Calculated properties

Compound & Symmetry & System & Theory & Remark & Result \\
\hline
HF-driven aqueous cleavage of the Si-N bond in the Si-rich SiN_x model cluster Si(SiH$_3$)$_2$(NH$_2$)-NHSiH$_3$ & - & explicit solvation by 3 further H2O, 1 mol dm⁻³ etchant, by an associative mechanism & ωB97M-V/C-PCM//B3LYP-D4 & this method missed its lab check; the change with temperature is unreliable; probably overstates the barrier, as another protonated group would leave first; a lower path may exist; ωB97M-V's Si-N barriers are far below those from measured etch rates & log10 of the Eyring rate per bond in s⁻¹ (80 °C, 1 mol/L of etchant) 2.5 \\
Sn on the Si site at the (131) twin boundary in C54 TiSi$_2$ & - & boundary solute density of one atom per 0.73 nm², a, b and c assigned from shortest to longest axis & DFT (r2SCAN) & not checked against measurements & Rice-Wang change in the work of separation per solute atom (negative if embrittling) (solute at its most stable site on either fracture surface) -1.50 eV; change in the work of separation per area (solute at its most stable site on either fracture surface) -0.33 J/m²; free-surface segregation energy from a substitutional site in bulk TiSi2 (negative if bound) (solute at its most stable site on either fracture surface) -1.61 eV \\
monoclinic zirconia & - & Mn substituting for Zr, N↑ − N↓ equivalent to 3 μB at q = 0 and 4 μB at q = -1 & DFT (r2SCAN) & from an extrapolated curve; such barriers missed their lab check, and real ones can be far lower & classical capture barrier from the configuration-coordinate curves (electron capture at charge 0) 0.34 eV \\
α-alumina & - & Hf–H defect pair (Hf$_\text{Al}$–H$_\text{i}$), N↑ − N↓ equivalent to 0 μB at q = 0 and 1 μB at q = -1 & HISS & - & mass-weighted displacement ΔQ between the charge states (0/-1) 1.06 amu^½ Å; largest displacement of an atom between the charge states (0/-1) 0.09 Å \\
CH$_3$OH* → CH$_3$O* + H* step on rhodium(111) carrying 2.5 preadsorbed N,N'-dimethylacetamidinate (Me-amd) ligands per nm² & - & 1.57 nm² cell, Me-amd: N,N'-dimethylacetamidinate & harmonic transition-state theory on r2SCAN+rVV10//rev-vdW-DF2 & the same calculation in rev-vdW-DF2 missed its lab check on clean surfaces' barriers; any barrier to entering the layer is left out; the slab's lower magnetic state isn't used & log10 of the reaction probability per collision from the gas (300 °C, if the layer doesn't block it) -1.6 \\
baddeleyite-type hafnium oxide & - & La–Ta defect pair (La$_\text{Hf}$–Ta$_\text{Hf}$), charge +1, spin 1/2, about C1 symmetry, nucleus: Hf with 7 O at 2.03 to 2.28 Å, 3.89 Å from the atom with the most spin & r2SCAN on HSE06 geometries & the isotropic part lacks core polarization & isotropic ¹⁷⁷Hf hyperfine coupling a 0.39 MHz; axial ¹⁷⁷Hf hyperfine coupling b (A∥ = a + 2b) 2.88 MHz \\
single niobium solute atom on a substitutional site 4.7 Å below the (111) surface of aluminum & - & - & BEEF-vdW on rescaled rev-vdW-DF2 geometries & the same calculation in rev-vdW-DF2 missed its lab check on pure metals & substitution energy (Nb taken from solid Nb, Al returned to solid Al) -1.19 eV \\
Ir(CH$_2$CHCH$_2$)(CO)$_3$(ads) → Ir(CH$_2$CHCH)(CO)$_3$(ads) + H(ads) on Ir(111) at a CO precoverage of 5.6 nm⁻² & - & 1.61 nm² surface supercell & harmonic transition-state theory on r2SCAN+rVV10//rev-vdW-DF2 & the same calculation in rev-vdW-DF2 missed its lab check on clean surfaces' barriers; a bond is so stretched that an adsorbate may be little more than its pieces; a ligand is bound by another atom than usual; an adsorbed state may be short-lived; the barrier may be far too high, as the path may not begin at the reactant's lowest pose; may be too fast, as any rise to the separated fragments isn't counted & log10 of the forward rate constant in s⁻¹ (200 °C) 5.6; log10 of the forward rate constant in s⁻¹ (300 °C) 6.9; log10 of the forward rate constant in s⁻¹ (400 °C) 7.7 \\
osmium monosilicide & Pm$\bar{3}$m & freestanding 0.83-nm-thick (110)-oriented thin film, 4-atomic-layer film with current flowing along [1$\bar{1}$0] at 300 K & PBEsol on rescaled r2SCAN geometries & not checked against measurements & ballistic conductance per width (Fermi level shifted by -0.2 eV) 6.82 G₀/nm; ballistic conductance per width (Fermi level shifted by -0.1 eV) 6.82 G₀/nm; ballistic conductance per width (Fermi level shifted by +0.1 eV) 6.10 G₀/nm; ballistic conductance per width (Fermi level shifted by +0.2 eV) 5.23 G₀/nm \\
low-density a-InGaZnO$_4$ (ρ = 4.75 g/cm³) & - & O atom (neighbours Ga at 1.87 Å (which has 4 O), In at 2.11 Å (4 O), In at 2.12 Å (5 O); 3.29 Å from the defect) at an O vacancy (charge 0; the missing O was bonded to 3 In and 1 Ga; nearest metals In at 1.6 Å, In at 2.2 Å, In at 2.5 Å, Ga at 2.6 Å and Zn at 3.4 Å) & r2SCAN with half a core hole & such values missed their lab check; a learned potential made the glass & shift of the onset of the O K-edge absorption (relative to the same atom without the defect) -0.69 eV; shift of the centroid of the O K-edge absorption (relative to the same atom without the defect) 0.34 eV \\
product-side complex on the gas-phase silylation pathway from InF$_3$ + Si$_2$Cl$_6$ to In(SiCl$_3$)F$_2$ + SiCl$_3$F & - & S = 0 & PBE0-D3(BJ)//ωB97X-D3(BJ) & not checked against measurements & enthalpy at 298 K relative to the separated reactants -169.4 kJ/mol \\
NF$_3$ on the α-cristobalite SiO$_2$(101) facet with 4.9 F atoms per nm² & - & adsorbed as the whole molecule, 0.61 per square nanometre & rev-vdW-DF2//r2SCAN+rVV10 & not checked against measurements & adsorption energy (negative if bound) -0.15 eV \\
short-circuited NbN(110)/Hf$_{0.5}$Zr$_{0.5}$O$_2$(001)/NbN(110) capacitor with a ferroelectric Pca2_1 film & - & NaCl-type NbN strained onto a cation-ordered film of 8 cation planes, sharp-interface monodomain model, polarization relative to the cubic CaF₂-type structure & LDA on r2SCAN+rVV10 geometries & the same calculation in HSE06 missed its lab check & electron barrier (interface that the polarization points toward) 0.24 eV \\
sphalerite zinc telluride & - & Te vacancy, q = +2, no scattering by free electrons or holes & r2SCAN + T-matrix and Boltzmann transport & this method missed its lab check on dopants that give free carriers; the defect's scattering is probably a little low; a lower structure may have been missed; this charge state may not be the stable one & threshold defect concentration (lowering the lattice thermal conductivity at 300 K by 10%) 3.6e+18 cm⁻³; threshold defect concentration (lowering the lattice thermal conductivity at 300 K by 50%) 4.6e+19 cm⁻³ \\
an O vacancy near the interface of ZrO2/SiO2 on Si(001) & - & 3.7 Å into the amorphous ZrO2 from interface 3, the second interface of SiO2 with ZrO2, at a site bonded to 3 Zr & HISS & one site in one model; a lower structure may be missing; the same calculation in HSE06 missed its lab check & effective correlation energy U (charge +1) 0.05 eV \\
HZO & Pc & Ta substituting for Hf, polar orthorhombic phase, Hf and Zr in alternate (001) planes, charge 0, spin 1/2, about C1 symmetry, nucleus: Zr with 7 O at 2.04 to 2.26 Å, 3.46 Å from the atom with the most spin & hybrid DFT (HSE06) & hardly checked against measurements for such a metal; the isotropic part is numerically unsure by about 3 MHz; the isotropic part lacks core polarization & principal ⁹¹Zr hyperfine value (smallest in size) -6.93 MHz; principal ⁹¹Zr hyperfine value (middle in size) -7.27 MHz; principal ⁹¹Zr hyperfine value (largest in size) -8.22 MHz \\